| Formula | Space group | Functional | Result |
|---|---|---|---|
| AsCLaMn2 | Cmcm | r²SCAN | density 6.51 g/cm³; energy above competing phases 191 meV/atom; cohesive energy 4.77 eV/atom; states at Fermi level 0.03 per eV per atom |
| PbSr3Te4 | Pm-3m | r²SCAN+rVV10 | energy of formation -1.65 eV/atom |